Simulation summary

When Sb at an Ru site in a-Ru50Ti50 (mean of the per-site values) is calculated with RPBE on r2SCAN geometries (remark: not checked against measurements; a learned potential made the glass; some hops end in hardly any well; sites were chosen for an easy hop of the host's atom), the vacancy-mediated migration barrier into an adjacent Ru vacancy is 0.40 eV.
When a single Mn adatom on Pt(111) under 1.5% of biaxial compression is calculated with GGA-PBEsol (remark: the same calculation in r2SCAN+rVV10 missed its lab check on metal adatoms), the adsorption energy referenced to the isolated gas-phase atom (negative if bound) is -4.309 eV.
We ran HSE on an As dangling bond (backed by two Ga) with O in place of the As near the interface of Al2O3 on As-terminated GaAs(001) (0.7 Å deep in GaAs, interface 1, top As-terminated GaAs(001)/Al2O3 interface) (remark: one site in one model; not checked against measurements) and found that its passivation reaction energy (negative if exothermic) exchanging atoms with O2 molecules and grey As (Fermi level at mid-gap of GaAs) is -1.71 eV.
We ran r2SCAN with a full core hole on an O atom (neighbours In at 2.03 Å (which has 4 O), In at 2.11 Å (5 O), In at 2.13 Å (6 O); 3.08 Å from the defect) at an O vacancy (charge +2; the missing O was bonded to 2 In and 1 Ga; nearest metals Ga at 2.0 Å, In at 2.5 Å, In at 3.0 Å, In at 3.2 Å and Ga at 3.4 Å) in amorphous In-Ga-O with In:Ga = 3:1 (broadening width 1 eV, energies corrected to reproduce the experimental peak in ZnO) (remark: such values missed their lab check; a learned potential made the glass; includes a lasting rearrangement of the glass) and found that its O K-edge absorption onset at a cross section of 0.25 Mb is 531.04 eV, its spectral centroid E_c of the oxygen K-edge absorption in the range 528 to 548 eV is 538.39 eV, its energy position of peak 1 of 4 in the O K-edge X-ray absorption near-edge structure is 533.2 eV, its energy position of oxygen K-edge XANES peak 2 of 4 is 536.3 eV, its energy position of peak 3 of 4 in the O K-edge absorption spectrum is 538.4 eV and its energy of the 4th of 4 peaks in the oxygen K-edge X-ray absorption spectrum is 544.6 eV.
We ran r2SCAN molecular dynamics on the recoil ejection of F from the surface of rearranged form of fluorinated wurtzite ZnO(10-10), with F (momentum imparted along the outward normal to F lying 1.93 Å below the uppermost atom and held to the surface by 3 F-Zn bonds, 1.34 nm² surface cell at 0 K) (remark: not checked against measurements) and found that its threshold energy for recoil ejection is 7.05 eV and its ratio of threshold recoil energy to frozen-atom removal energy is 1.13.
We ran r2SCAN+rVV10 on the band of the Ge-H stretch of GeH bonded to three Ge (2 modes per cell) beside the reacting site before the step BH3(g) → BH2* + H* (at two bonded surface atoms (bare Ge and bare Ge)) on otherwise H-saturated Ge(110) surface (cell area 1.4 nm²) and found that its harmonic wavenumber of the lowest mode in the band is 2019 1/cm and its maximum harmonic wavenumber among the band's modes is 2043 1/cm.
When the gas-phase dissociative electron attachment e⁻ + TaCl4(hfac) → TaCl4⁻ + hfac (hfac: hexafluoroacetylacetonato) is calculated with PBE0-D3(BJ)//ωB97X-D3(BJ) (remark: not checked against measurements; a ground state's spin is unsure), the thermodynamic threshold energy at 0 K is 2.37 eV.
We ran ωB97X-D3(BJ) on the gas-phase ligand exchange SiH2I2 + SnCl4 → SiHClI2 + SnHCl3 and found that its molar activation entropy from infinitely separated reactants along the singlet reaction path at 1 bar and 298 K is -176.0 J/(mol K) and its ZPE contribution to ΔH‡ relative to the separated reactants on the singlet surface is 3.0 kJ/mol.
We ran LAK ΔSCF on r2SCAN geometries on an In atom (neighbours O at 2.07, 2.15, 2.19, 2.29 and 2.42 Å; H at 1.91 Å; nearest metal In at 3.22 Å; 1.91 Å from the defect) at an O vacancy holding one H (charge -1; as H on metal; the missing O was bonded to 3 In; nearest metals In at 1.8 Å, In at 2.1 Å, In at 2.4 Å, In at 3.4 Å and In at 3.6 Å) in amorphous In-Zn-O with In:Zn = 5:1 (remark: not checked against measurements; a learned potential made the glass; it may ionize in a larger cell; metals trap two of the electrons, and in HSE06 such forms are almost never as stable as charge +1; without the cell's charged background, about 0.2 eV higher per unit of positive charge) and found that its E_B(In 3d) − ⟨E_B(In 3d, defect-free film)⟩ is 0.10 eV.
When Ta diffusion in Rh (bulk) is calculated with GGA-PBEsol (remark: the same calculation in r2SCAN missed its lab check), the diffusion barrier of the Ta_RhV_Rh pair is 2.12 eV.
When substitutional magnesium on the zinc site (MgZn) in ZnTe (neutral charge state, defect density 1×10²⁰ cm⁻³) is calculated with r2SCAN + T-matrix and Boltzmann transport (remark: this method missed its lab check; the change in the bonds probably reaches beyond the atoms calculated), the phonon thermal conductivity at 200 K is 24.9 W/m·K, the phonon thermal conductivity at 400 K is 11.8 W/m·K and the phonon thermal conductivity at 600 K is 7.27 W/m·K.
When substitutional oxygen on the phosphorus site neighboring substitutional nitrogen on the phosphorus site (OP–NP) in InP (charge +1, atom: In with 1 N at 2.19 Å and 2 P at 2.54 Å, 2.2 Å from the defect) is calculated with HSE06 ΔSCF on r2SCAN geometries (remark: such values missed their lab check, which had only other elements; one k-point can split like atoms by about 0.3 eV), the ΔE_B(In 3d) relative to the perfect crystal is 1.03 eV.
When ruthenium at an interstitial site (Ru_i) in alpha-Al2O3 (charge +1, spin 1/2, about Ci symmetry, nucleus: Al with 6 O at 1.82 to 1.99 Å, 3.73 Å from the atom with the most spin, mean of 2 alike) is calculated with r2SCAN on HSE06 geometries, the aluminum-27 nuclear quadrupole coupling eQV_zz/h is -5.38 MHz and the net unpaired spin inside the atomic Voronoi polyhedron is 0.004 electrons.
We ran rev-vdW-DF2 on the band of the antisymmetric deformation of BH3 bonded to Si (the lower in wavenumber of 2 such; one mode per cell) at the reacting site after the step B2H6(g) → BH3* + BH3(g) (at two neighbouring top atoms (bare Si and bare Si)) on otherwise H-covered Si(111) (1.2 nm² cell) (remark: not checked against measurements; the product may have lower forms) and found that its surface-normal component of the infrared intensity per cell is 4.0 km/mol.
We ran r²SCAN on a vacancy on the gallium sublattice neighboring substitutional fluorine on the oxygen site (VGa–FO) in beta-Ga2O3 in C2/m (CN(Ga site) = 4 O at 1.84 Å on average, CN(O site) = 3 Ga at 1.91 Å on average, total moment 1 μ_B in the -1 charge state and 0 μ_B in the -2 charge state, using the metastable structure of the -2 charge state) (remark: the host also self-traps holes; such energies were too low in their lab check) and found that its vertical emission energy for recombination of a valence band hole with the defect in charge state -2 is 0.51 eV and its vertical hole photoionization energy of the defect in charge state -1 is 2.53 eV.
We ran r2SCAN+rVV10 on one H2 molecule on free-standing graphene with a divacancy rebuilt as three pentagons and three heptagons (in the physisorbed state) (remark: the molecule can also react with the sheet) and found that its center-of-mass distance from the midplane of the sheet is 2.97 Å, its in-plane distance from the molecule's centre of mass to the defect centre is 1.90 Å, its acute inclination of the molecular axis to the sheet normal is 69 deg, its QTAIM charge of the molecule is 0.00 e, its minimum H(molecule)–C(membrane) separation is 3.14 Å and its r_HH of the molecule is 0.744 Å.
When aluminum at an interstitial site (Al_i) in InAs (q = +3, n_def = 1 × 10²⁰ cm⁻³, no scattering by free carriers) is calculated with HSE06 (partly with r2SCAN force constants) + T-matrix and Boltzmann transport (remark: the same calculation in r2SCAN missed its lab check on dopants that give free carriers; the defect's scattering is probably a little low), the ⟨τ_ph-def⁻¹⟩ at 0.5 THz (IFC perturbation only) is 0.031 ns⁻¹, the ⟨τ_ph-def⁻¹⟩ at 1 THz (IFC perturbation only) is 2.3 ns⁻¹, the ⟨τ_ph-def⁻¹⟩ at 1.5 THz (IFC perturbation only) is 75 ns⁻¹ and the ⟨τ_ph-def⁻¹⟩ at 2 THz (IFC perturbation only) is 66 ns⁻¹.
When an O atom (neighbours Ga at 1.84 Å (which has 3 O), Ga at 1.86 Å (4 O), Zn at 2.02 Å (4 O); 2.68 Å from the defect) at an O vacancy holding one H (charge 0; as H on metal; the missing O was bonded to 2 Ga and 2 Zn; nearest metals Ga at 1.8 Å, Zn at 1.8 Å, Zn at 2.5 Å, Ga at 2.6 Å and Zn at 3.3 Å) in non-crystalline In–Ga–Zn oxide with [In]:[Ga]:[Zn] = 1:1:4 is calculated with r²SCAN (remark: a learned potential made the glass; it may ionize in a larger cell; this form is never the stable one in HSE06), the site-projected s spin magnetisation (PAW sphere) is 0.006 electrons and the n_p↑ − n_p↓ within the atomic PAW sphere is 0.062 electrons.
When hydrogen at an interstitial site neighboring substitutional niobium on the zirconium site (H_i–Nb_Zr) in monoclinic ZrO2 in P21/c (charge -1, spin 1/2, about C1 symmetry, nucleus: O with 3 Zr at 2.15 to 2.20 Å, 1 H at 2.26 Å and 1 Nb at 2.26 Å, 2.26 Å from the atom with the most spin) is calculated with DD-PBE0 on HSE06 geometries, the ¹⁷O isotropic hyperfine coupling constant is 2.14 MHz, the anisotropic ¹⁷O hyperfine coupling constant b (A∥ = a + 2b) is -2.10 MHz and the net unpaired spin inside the atomic Voronoi polyhedron is 0.016 electrons.
We ran RPBE//rev-vdW-DF2 on HN(CH3)2* dissociation to N(CH3)2* and H* on Mo/Si-terminated t-MoSi2(110) and found that its forward barrier E_a,fwd, referenced to the adsorbed reactant is 1.44 eV and its E_TS − E(gas-phase reactant) is 0.94 eV.
When perovskite BaTiO3 with 1 K at Ba sites and 1 Ta at Ti sites among 8 formula units (one special quasirandom structure, stress-free, monoclinic Cm) is calculated with GGA-PBEsol (remark: not checked against measurements), the lowest zone-centre optical mode frequency (40-atom cell, LO–TO splitting neglected) is 96 1/cm and the max. optical phonon freq. at Γ (40-atom cell, no NAC) is 811 1/cm.
We ran HSE06 on r2SCAN geometries on Ca-doped InP (F-43m, 6.25% of In sites substituted, 1.2×10²¹ cm⁻³) (periodically arranged neutral impurities, cell dimensions from r2SCAN+rVV10 for the undoped crystal, no spin-orbit interaction) (remark: not checked against measurements) and found that its rigid-band E_V − E_F of the undoped host at the same hole density is 0.284 eV and its density of states at E_F with the host bands unperturbed and E_F shifted to give the same hole concentration is 6.8e+21 per eV per cm³.
When Mg-Hf co-doped h-BN-like AlN (16.7% Mg, 16.7% Hf of cation sites), constrained to be planar (in-plane cell vectors of the wurtzite phase's (0001) plane scaled by 0% biaxial strain, one special quasi-random Al32Mg8Hf8N48 cell) is calculated with r2SCAN+rVV10 (remark: not checked against measurements), the a-axis length is 3.236 Å and the lattice constant c is 4.511 Å.
When substitutional yttrium on the hafnium site neighboring a silicon antisite on the hafnium site (YHf–SiHf) in hafnon (HfSiO4) (defect charge of -1) is calculated with r²SCAN, the O Bader charge (one atom, 3.0 Å from the defect center) is -1.51 e, the O Bader charge (one atom, 3.1 Å from the defect center) is -1.54 e, the q_Bader(O) averaged over 2 atoms 3.2 Å from the defect center is -1.50 e, the O Bader charge (one atom, 3.8 Å from the defect center) is -1.50 e, the q_Bader(O) averaged over 2 atoms 3.9 Å from the defect center is -1.47 e and the O Bader charge (one atom, 4.1 Å from the defect center) is -1.48 e.
We ran r2SCAN on HSE06 geometries on substitutional lanthanum on the hafnium site (LaHf) in HfO2 in Pca21 (charge +2, spin 3/2, about C1 symmetry, nucleus: O with 1 O at 2.08 Å, 2 Hf at 2.09 to 2.11 Å and 1 La at 2.31 Å, 5.19 Å from the atom with the most spin) (remark: a lower, rearranged state exists; the ground state is unsure; the defect's images may have set the spin's place; the electron may be partly the host's own) and found that its e²qQ/h for ¹⁷O is -7.95 MHz and its net unpaired spin inside the atomic Voronoi polyhedron is 0.489 electrons.
When substitutional nitrogen on the oxygen site neighboring substitutional nitrogen on the oxygen site (NO–NO) in A-type La2O3 (charge +2, spin 1, on the O site with 6 La at a mean 2.73 Å and the O site with 4 La at a mean 2.39 Å, about Cs symmetry) is calculated with DD-PBE0 on HSE06 geometries (remark: such values missed their lab check; not corrected for spin contamination; values under 150 MHz may be the supercell's), the spin-spin dipolar zero-field splitting parameter D is 19336 MHz and the magnitude of the zero-field splitting parameter E (spin-spin contribution only) is 95 MHz.
We ran B2GP-PLYP-D3(BJ)//ωB97X-D3(BJ) on gaseous Pt(CO)3(PMe3) (name: tricarbonyl(trimethylphosphine)platinum) (remark: not checked against measurements) and found that its vertical IE is 7.81 eV, its adiabatic ionization energy is 7.27 eV, its adiabatic electron affinity (anion is a weakly bound complex of fragments) is 0.25 eV and its VDE (anion optimizes to a loose complex of fragments) is 1.54 eV.
We ran PBE0-D3(BJ) on r2SCAN+rVV10 geometries on the reaction Si-N + H2 → Si-H + H-N of one molecule with one Si-N bond in amorphous-phase Hf2Si2O5N2 (typical-bond average, N = 3) (remark: the same calculation in r2SCAN+rVV10 missed its lab check on reaction energies; a learned potential made the glass; the search is unsure in glasses with a metal; many such bonds gave no path; at some sites the attacked bond doesn't fully break) and found that its reaction energy relative to the gas-phase molecule and the pristine glass (negative = exothermic) is 1.26 eV.
When an O atom (bonded to Ru, and to Si of the surface; one of 2 alike) of intact adsorbed RuO4 on Si0.5Ge0.5(100)-(2×1), with one Cl on each dimer atom (coverage 0.82 per nm²) is calculated with r2SCAN+rVV10 (remark: one random arrangement of the alloy; at best metastable, as a reacted form is lower; a bond of the surface opens), the interatomic distance between bonded O and Ru atoms is 1.91 Å, the length of the O-Si bond to the substrate is 1.69 Å and the z coordinate relative to the highest non-hydrogen atom of the slab without adsorbate is -0.2 Å.
When the reaction cyclo[C(CH)CCCHCH]* → CHCCHCHCC* on Al-terminated D023-ZrAl3(110) is calculated with rev-vdW-DF2 (remark: this method missed its lab check), the forward barrier E_a,fwd, referenced to the adsorbed reactant is 1.62 eV.
When an O atom (bonded to 2 In and 1 Zn at 1.93 to 2.12 Å) (the higher in coupling of 2 such) in amorphous In-Zn oxide (In:Zn = 2:1) (defect-free, quenched sample 8) is calculated with r²SCAN (remark: such values missed their lab check; a learned potential made the glass), the ¹⁷O quadrupolar coupling constant C_Q is 4.83 MHz and the quadrupolar asymmetry parameter η_Q is 0.61.
We ran LC-ωPBE-D3(BJ)/SMD//B3LYP-D4 with no outer waters on the aqueous equilibrium [Ga(H2O)6]³⁺ + C4H13N3 ⇌ [Ga(C4H13N3)(H2O)3]³⁺ + 3 H2O (ligand, in any protonation state: diethylenetriamine) (remark: the same calculation in ωB97M-V/SMD missed its lab check; the method's mean absolute error on like measurements is 10.4 log units) and found that its log10 K_assoc at T = 25 °C is 31.7.